{"compound": "CoO4Ti", "space_group": "#109", "method": "r2SCAN+U", "magnetic moment per atom [Bohr magnetons per atom]": 0.17}
{"compound": "Ge3LaNi", "space_group": "#107", "method": "r2SCAN meta-GGA", "magnetic moment per atom [Bohr magnetons per atom]": 0.00}
{"compound": "Al2N3Si", "space_group": "#31", "method": "r2SCAN meta-GGA", "magnetic moment per atom [Bohr magnetons per atom]": 0.00}
{"compound": "Na2AlIO6", "space_group": "R3", "method": "r2SCAN+rVV10", "magnetic moment per atom [Bohr magnetons per atom]": 0.00}
{"compound": "Fe5GeZr", "space_group": "#129", "method": "r2SCAN meta-GGA", "magnetic moment per atom [Bohr magnetons per atom]": 1.88}
{"compound": "P2SnZn", "space_group": "#115", "method": "r2SCAN+rVV10", "magnetic moment per atom [Bohr magnetons per atom]": 0.00}
{"compound": "Ni2STe", "space_group": "#164", "method": "r2SCAN+rVV10", "magnetic moment per atom [Bohr magnetons per atom]": 0.00}
{"compound": "FeS6Sc2Ta", "space_group": "#193", "method": "r2SCAN+rVV10", "magnetic moment per atom [Bohr magnetons per atom]": 0.00}
{"compound": "CoGa2Te6V", "space_group": "#7", "method": "r2SCAN+rVV10", "magnetic moment per atom [Bohr magnetons per atom]": 0.00}
{"compound": "KOsBeH7", "space_group": "P21", "method": "r2SCAN meta-GGA", "magnetic moment per atom [Bohr magnetons per atom]": 0.00}
{"compound": "Fe2Rh", "space_group": "I4/mmm", "method": "r2SCAN meta-GGA", "magnetic moment per atom [Bohr magnetons per atom]": 2.34}
{"compound": "AlO4W", "space_group": "#11", "method": "r2SCAN+U", "magnetic moment per atom [Bohr magnetons per atom]": 0.00}
{"compound": "CoN4VW", "space_group": "#82", "method": "r2SCAN meta-GGA", "magnetic moment per atom [Bohr magnetons per atom]": 0.29}
{"compound": "BaFe2O4", "space_group": "#36", "method": "r2SCAN+U", "magnetic moment per atom [Bohr magnetons per atom]": 0.00}
{"compound": "PtSr3Te4", "space_group": "#129", "method": "r2SCAN meta-GGA", "magnetic moment per atom [Bohr magnetons per atom]": 0.00}
{"compound": "Ag3NbNiO5", "space_group": "#13", "method": "r2SCAN+U", "remark": "the magnetic order is undecided", "magnetic moment per atom [Bohr magnetons per atom]": 0.00}
{"compound": "As2LaTi", "space_group": "#10", "method": "r2SCAN+rVV10", "remark": "the magnetic order is undecided", "magnetic moment per atom [Bohr magnetons per atom]": 0.05}
{"compound": "CaAlSn", "space_group": "P63/mmc", "method": "r2SCAN meta-GGA", "magnetic moment per atom [Bohr magnetons per atom]": 0.00}
{"compound": "Lu2Zn2O5", "space_group": "P2/m", "method": "r2SCAN meta-GGA", "magnetic moment per atom [Bohr magnetons per atom]": 0.00}
{"compound": "AuGaO5Si", "space_group": "#12", "method": "r2SCAN+rVV10", "magnetic moment per atom [Bohr magnetons per atom]": 0.00}
{"compound": "HScSe", "space_group": "#187", "method": "r2SCAN+rVV10", "magnetic moment per atom [Bohr magnetons per atom]": 0.00}
{"compound": "Cu2HfRuS5", "space_group": "#31", "method": "r2SCAN+rVV10", "magnetic moment per atom [Bohr magnetons per atom]": 0.00}
{"compound": "Mn2RhRu2Sn", "space_group": "#164", "method": "r2SCAN meta-GGA", "magnetic moment per atom [Bohr magnetons per atom]": 0.00}
{"compound": "NbO3Rb", "space_group": "#148", "method": "r2SCAN meta-GGA", "magnetic moment per atom [Bohr magnetons per atom]": 0.00}